Simulation summary

[r²SCAN] TiV4MoO9 (P-3), (01-12) surface: r2SCAN energy change on adsorption of H2 without dissociation = -0.41 eV
[r²SCAN] La3Sb2Se3 (I4/mmm), (001) surface: r2SCAN energy change on adsorption of H2 without dissociation = -0.07 eV
[r²SCAN] (0 1 1) Rh4GaGeAs2 surface (Pm): r2SCAN energy change on adsorption of H2 without dissociation = -0.18 eV
[r²SCAN] (-1 2 2) Y2MgNSe2F surface (P-1): r2SCAN energy change on adsorption of H2 without dissociation = -0.18 eV
[r²SCAN] (0 0 1) CsTa2WTeSe3S2 surface (Cm): r2SCAN energy change on adsorption of H2 without dissociation = -0.07 eV
[r²SCAN] (0001) Ni2Cu2Zn3Sn surface (P63/mmc): r2SCAN energy change on adsorption of H2 without dissociation = -0.38 eV
[r²SCAN] (0 1 0) Tb3Pd3Ga8 surface (Cmcm): r2SCAN energy change on adsorption of H2 without dissociation = -0.16 eV
[r²SCAN] MnRh2Ga2Al2 (P4mm), (001) surface: r2SCAN energy change on adsorption of H2 without dissociation = -0.19 eV